Crystal; Symmetry; Functional; Result
La₂Ni₃IrSn₄; P4̄m2; DFT-r2SCAN; "electric field gradient V_zz at Ir -9.95 ×10²¹ V/m²; quadrupole asymmetry parameter for iridium 0.00"
PtAuSe₄; C2/m; r2SCAN+rVV10; "electric field gradient V_zz at Au -11.7 ×10²¹ V/m²; quadrupole asymmetry parameter for gold 0.13; magnitude of the Au quadrupole coupling constant 155 MHz; highest NQR transition frequency for Au 77.9 MHz"